Q: What does r2SCAN meta-GGA give for a Zn atom (bonded to 4 O; 3.12 Å from the defect) at interstitial H (charge -1; as a hydroxyl; nearest metals Zn at 2.5 Å, Ga at 2.5 Å, In at 2.6 Å, Zn at 2.6 Å and Zn at 2.9 Å) in amorphous mixed oxide of indium, gallium and zinc in the atomic proportions 1:3:6 (remark: not checked against measurements; a learned potential made the glass; metals trap two of the electrons, and in HSE06 such forms are almost never as stable as charge +1; includes a lasting rearrangement of the glass; without the cell's charged background, about 0.2 eV higher per unit of positive charge; with the core hole its sign may differ)?
A: The initial-state Zn 1s core-level binding energy shift relative to the Zn average in the defect-free film is 0.12 eV and the defect-induced initial-state shift in the Zn 1s binding energy of the same atom is -0.01 eV.

Task: estimate the r2SCAN meta-GGA result for a Zn atom (bonded to 4 O; 3.88 Å from the defect) at an O vacancy holding two H (charge 0; as two H on metals; the missing O was bonded to 1 Ga and 2 Zn; nearest metals Ga at 1.8 Å, Zn at 2.0 Å, Zn at 2.8 Å, In at 2.9 Å and Ga at 3.7 Å) in low-density a-InGaZnO4 (ρ = 4.75 g/cm³) (remark: not checked against measurements; a learned potential made the glass; with the core hole its sign may differ).
Answer: initial-state Zn 1s core-level binding energy shift relative to the Zn average in the defect-free film -0.24 eV and defect-induced initial-state shift in the Zn 1s binding energy of the same atom 0.01 eV

Task: estimate the r2SCAN meta-GGA result for a Zn atom (neighbours O at 1.95, 1.95 and 2.00 Å; H at 1.58 Å; nearest metal Zn at 2.83 Å; 1.58 Å from the defect) at an O vacancy holding two H (charge 0; as two H on metals; the missing O was bonded to 1 In and 3 Zn; nearest metals Zn at 1.9 Å, Zn at 2.1 Å, Zn at 2.2 Å, In at 2.3 Å and Zn at 3.0 Å) in amorphous ternary oxide containing indium and zinc in a mole ratio of 1 to 3 (remark: not checked against measurements; a learned potential made the glass; with the core hole its sign may differ).
Answer: initial-state Zn 1s core-level binding energy shift relative to the Zn average in the defect-free film 0.62 eV and defect-induced initial-state shift in the Zn 1s binding energy of the same atom 0.46 eV

Q: What does r2SCAN meta-GGA give for a Zn atom (bonded to 4 O; 3.60 Å from the defect) at an O vacancy (charge +2; the missing O was bonded to 2 Ga and 1 Zn; nearest metals Zn at 2.6 Å, Ga at 3.0 Å, Zn at 3.1 Å, Ga at 3.1 Å and In at 3.1 Å) in amorphous In-Ga-Zn oxide (In:Ga:Zn = 1:1:4) (remark: not checked against measurements; a learned potential made the glass; includes a lasting rearrangement of the glass; without the cell's charged background, about 0.2 eV higher per unit of positive charge; with the core hole its sign may differ)?
A: The initial-state Zn 1s core-level binding energy shift relative to the Zn average in the defect-free film is 0.44 eV and the defect-induced initial-state shift in the Zn 1s binding energy of the same atom is -0.07 eV.

Q: What does r2SCAN meta-GGA give for a Zn atom (bonded to 3 O; to 4 O without the defect; 2.62 Å from the defect) at an O vacancy holding one H (charge -1; as H on metal; the missing O was bonded to 1 Ga and 2 Zn; nearest metals Ga at 1.8 Å, Zn at 2.0 Å, Zn at 2.6 Å, Zn at 3.2 Å and Zn at 3.7 Å) in amorphous mixed oxide of indium, gallium and zinc in the atomic proportions 1:1:2 (remark: not checked against measurements; a learned potential made the glass; it may ionize in a larger cell; metals trap two of the electrons, and in HSE06 such forms are almost never as stable as charge +1; includes a lasting rearrangement of the glass; without the cell's charged background, about 0.2 eV higher per unit of positive charge; with the core hole its sign may differ)?
A: The initial-state Zn 1s core-level binding energy shift relative to the Zn average in the defect-free film is 0.68 eV and the defect-induced initial-state shift in the Zn 1s binding energy of the same atom is 1.22 eV.

Task: estimate the r2SCAN meta-GGA result for a Zn atom (bonded to 3 O and 1 H; to 4 O without the defect; 2.12 Å from the defect) at an O vacancy holding one H (charge +1; as H on metal; the missing O was bonded to 1 Ga and 3 Zn; nearest metals Zn at 1.5 Å, Zn at 2.1 Å, Zn at 2.1 Å, Ga at 2.4 Å and Zn at 3.4 Å) in amorphous ternary oxide containing gallium and zinc in a mole ratio of 1 to 5 (remark: not checked against measurements; a learned potential made the glass; without the cell's charged background, about 0.2 eV higher per unit of positive charge; with the core hole its sign may differ).
Answer: initial-state Zn 1s core-level binding energy shift relative to the Zn average in the defect-free film 0.73 eV and defect-induced initial-state shift in the Zn 1s binding energy of the same atom 0.88 eV

Q: What does r2SCAN meta-GGA give for a Zn atom (bonded to 4 O; 2.95 Å from the defect) at an O vacancy holding one H (charge +1; as H on metal; the missing O was bonded to 2 In, 1 Ga and 1 Zn; nearest metals In at 2.1 Å, Zn at 2.2 Å, In at 2.2 Å, Ga at 2.5 Å and Zn at 3.0 Å) in amorphous mixed oxide of indium, gallium and zinc in the atomic proportions 2:1:1 (remark: not checked against measurements; a learned potential made the glass; without the cell's charged background, about 0.2 eV higher per unit of positive charge; with the core hole its sign may differ)?
A: The initial-state Zn 1s core-level binding energy shift relative to the Zn average in the defect-free film is 0.43 eV and the defect-induced initial-state shift in the Zn 1s binding energy of the same atom is 0.04 eV.